Formula, Symmetry, Method, DOS near E_F (about ±0.2 eV) [states/eV per atom], Fermi velocity averaged over the Fermi surface [10⁵ m/s]
WAl, Cmmm, LDA, 0.445, 7.142